Calculated properties

Calculations on the reaction Mo(CH3C(CH2)(CH3)N)((CH3)3CN)* → Mo((CH3)3CN)* + CH3C(CH2)(CH3)N* on Si-terminated Mo5Si3(110) with harmonic transition-state theory on optB88-vdW//rev-vdW-DF2 (remark: the same calculation in rev-vdW-DF2 missed its lab check on barriers) yield a decadic logarithm of the forward rate coefficient in s⁻¹ at 200 °C of 1.4, a decadic logarithm of the forward rate coefficient in s⁻¹ at 300 °C of 3.5, a decadic logarithm of the forward rate coefficient in s⁻¹ at 400 °C of 4.9 and a 300 °C reverse rate constant per site at unit coverages, log10(k/s⁻¹) of 7.1.

With TASK on r2SCAN geometries, we obtain for anatase-phase TiO2 (space group I41/amd) with 6.25% of the Ti atoms replaced by Sn (1.8×10²¹ cm⁻³) (periodic charge-neutral doping, pristine r2SCAN lattice constants, SOC not included) (remark: not checked against measurements) a zone-folding-corrected conduction-band group velocity relative to the undoped band's, at the Fermi level that one electron per dopant would give of 1.02, an unfolded CB spectral weight at EF assuming 1 e⁻ per dopant of 86 %, a Sn-projected weight of the conduction band at the EF expected for one electron per dopant of 0.0 % and a fraction of the conduction band on the replaced host atom prior to doping, at the filling level for one electron per dopant of 6.0 %.

With HSE06 on r2SCAN geometries, we obtain for an O atom (neighbours Ga at 1.96 Å (which has 5 O), In at 2.11 Å (6 O), In at 2.19 Å (6 O), In at 2.27 Å (5 O); 2.09 Å from the defect) at an O vacancy (charge 0; the missing O was bonded to 2 In and 2 Ga; nearest metals Ga at 1.3 Å, In at 1.9 Å, In at 2.2 Å, Ga at 2.6 Å and Ga at 3.6 Å) in amorphous In-Ga oxide (In:Ga = 1:1) (remark: such values missed their lab check; a learned potential made the glass; the sign means little, as η is near 1) a nuclear quadrupole coupling constant C_Q of ¹⁷O of -3.22 MHz and an electric field gradient asymmetry parameter of 0.90.

With r2SCAN ΔSCF on r2SCAN+rVV10 geometries, we obtain for an O atom (in C5HF6O2; bonded to C, and to Hf of the surface; one of 2 alike) of reacted hexafluoroacetylacetone (enol) (split into C5HF6O2 (on Hf) and H (on O)) on HfO2(001) (monoclinic, fluorinated, bridging F: 7.6 nm⁻²) (surface concentration Γ = 0.95 nm⁻²) (remark: its lab check passed, but had no case like this; one of several forms of this termination; the surface is metastable, as it has a lower form; other products may be lower) an O 1s binding energy (referenced to the vacuum level of the adsorbate-free surface, calibrated to one measured line) of 537.87 eV, an O 1s relative binding energy (substrate line set to zero) of 1.43 eV, an O 1s CLS in the initial-state approximation, relative to the substrate peak of 0.66 eV and a core-hole screening contribution to the O 1s BE shift relative to the substrate signal of 0.77 eV.

With r2SCAN meta-GGA, we obtain for a substrate-free layer, 0.23 nm thick, parallel to the (100) plane of ZrN (zirconium nitride) (Fm-3m, no. 225) (1 monolayer) (remark: magnetic here, unlike the bulk, perhaps spuriously; functionals differ widely on its moments; another spin state competes) a largest atomic moment, m_max of 0.46 μ_B, a minimum local magnetic moment (negative if antiparallel to the largest) of -0.05 μ_B and a signed sum of atomic magnetic moments in the 2-atom cell of 0.41 μ_B.

Calculations on the SiON wet-etch step in which OH⁻ cleaves the Si-O bond of the model cluster Si(OH)3-OSi(NH2)3 in water (3 additional explicit H₂O, etchant at 1 mol L⁻¹, associative reaction path) with LC-ωPBE-D3(BJ)/SMD//B3LYP-D4 (remark: this method missed its lab check) yield a Gibbs free energy of the reactant complex relative to the separated reactants at 25 °C of -5.5 kJ/mol, a Gibbs free energy change at 25 °C from the separated reactants to transition state 1 (Si-O bond-forming step) of 53.6 kJ/mol, a Gibbs free energy of the intermediate (adduct) relative to the separated reactants at 25 °C of 16.8 kJ/mol, a Gibbs energy of the Si–O cleavage transition state (TS2) at 25 °C measured from the reactants at infinite separation of 37.1 kJ/mol and a Gibbs free energy of the product complex relative to the separated reactants at 25 °C of -1.2 kJ/mol.

Calculations on diamond(100)-(2×1), with one H on each dimer atom, after adsorbing 15.8 O per nm² (surface unit cell of 1.01 nm²) with r2SCAN+rVV10 yield a mean Bader partial charge of newly added oxygen bonded to 1 carbon and 1 hydrogen of -1.18 e, a mean r_O–C for added O bound to 1 C and 1 H of 1.395 Å and an avg. O–H bond length, added O coordinated by 1 C and 1 H atoms of 0.995 Å.

Calculations on gaseous Ta(NtBu)H2 (name: (tert-butylimido)dihydridotantalum) with binary-encounter-Bethe (BEB) theory on G0W0 levels//ωB97X-D3(BJ) (remark: not checked against measurements) yield a total electron impact ionisation cross-section at 50 eV of 20.1 Å², a total electron impact ionisation cross-section at 70 eV of 20.8 Å², a total electron impact ionisation cross-section at 100 eV of 19.9 Å², a total electron impact ionisation cross-section at 200 eV of 15.5 Å², a total electron impact ionisation cross-section at 500 eV of 8.99 Å² and a total electron impact ionisation cross-section at 1000 eV of 5.42 Å².

With HISS, we obtain for self-trapped holes (a peroxide at charge +2) in amorphous In-Ga oxide (In:Ga = 1:5) (averaged over sites at the valence band maximum, Fermi level at the CBM, relative to the defect-free film) (remark: a learned potential made the glass; not checked against measurements, and a related check on crystals missed) a charged-state formation energy (q = +2) of 5.21 eV.

Calculations on polar orthorhombic (Pca21) HfO2 with Sc on 12.5% of the cation sites and compensating vacancies on 3.12% of the O sites ((111) film, +2% biaxial strain, Hf28Sc4O62 SQS cell, homogeneous polarization switching via Pbcm with O crossing the cation planes) with r2SCAN meta-GGA (remark: the same calculation in r2SCAN+rVV10 missed its lab check; real films switch at far lower fields) yield an intrinsic coercive field for forward switching, from the steepest slope of the energy path of 17.9 MV/cm and an intrinsic coercive field from the maximum slope of the switching path, backward of 18.3 MV/cm.

With HSE06 hybrid DFT, we obtain for Ru on the Ge site (Ru_{Ge}) in rutile germanium dioxide (P42/mnm, no. 136) (total magnetic moment 2 μB for q = 0 and 1 μB for q = -1) (remark: such barriers missed their lab check, and real ones can be far lower) a ΔEb for electron capture, q = 0 (classical, from potential energy curves along the configuration coordinate) of 0.01 eV, a Marcus barrier for electron capture in charge state 0 of 0.01 eV, a classical hole capture barrier at charge -1 from the configuration coordinate diagram of 1.59 eV and a non-radiative hole-capture barrier by Marcus theory, starting from charge state -1 of 1.58 eV.

Calculations on the Ga-C pair (Ga_{Al}–C_{O}) in alpha-alumina (0 charge state, S = 1, near-C1 symmetry) with PBEsol on HSE06 geometries (remark: such values missed their lab check; not corrected for spin contamination; values under 150 MHz may be the supercell's) yield a ZFS parameter D (spin-spin only) of 18127 MHz and a magnitude of the transverse zero-field splitting from dipolar spin-spin coupling alone of 145 MHz.

Calculations on a vacancy of Si next to interstitial H in β-Si3N4 (P63/m) (net spin 1 μB at charge 0 and 0 μB at charge -1) with HISS (remark: such barriers missed their lab check, and real ones can be far lower) yield a non-radiative hole-capture barrier by Marcus theory, starting from charge state -1 of 0.11 eV.

With DFT (PBEsol), we obtain for wurtzite ZnO with 4.17% of the anions replaced by S (Zn48O46S2 cell relaxed to zero stress, spatially uniform P reversal passing through the layered hexagonal configuration) (remark: the same calculation in r2SCAN+rVV10 missed its lab check; real films switch at far lower fields) an intrinsic coercive field for forward switching, from the steepest slope of the energy path of 21.2 MV/cm and an intrinsic coercive field from the maximum slope of the switching path, backward of 21.2 MV/cm.

Calculations on a surface Ti atom (bonded to H and 5 N, and to Si of the adsorbate; 0.1 Å below the adsorbate-free surface's top heavy atom) beside the adsorbed product of the step SiH4 → SiH3* + H* on pristine TiN (100) facet (surface concentration Γ = 0.86 nm⁻²) with r2SCAN on r2SCAN+rVV10 geometries (remark: the program warned about the relaxation's electronic state; the product may have lower forms) yield a ground-state partial charge on Ti from Bader analysis of 1.84 e and a q_Bader(Ti) with the core hole (hole charge included) of 1.46 e.

With LDA on r2SCAN+rVV10 geometries, we obtain for an MFM capacitor of o-phase (Pca21) Hf0.5Zr0.5O2 (001) with its ZrN(001) top and bottom electrodes shorted (tFE = 8 cation layers, ordered cations, B1-ZrN strained to the FE lattice, abrupt monodomain model, P vs. cubic fluorite) (remark: the same calculation in HSE06 missed its lab check) an n-type Schottky barrier with polarisation pointing away from the interface of 1.01 eV, an electron Schottky barrier height with polarization pointing toward the interface of 0.98 eV, a hole injection barrier at the electrode from which the polarization points away of 2.98 eV and a hole barrier Φh at the interface with positive bound polarization charge of 3.01 eV.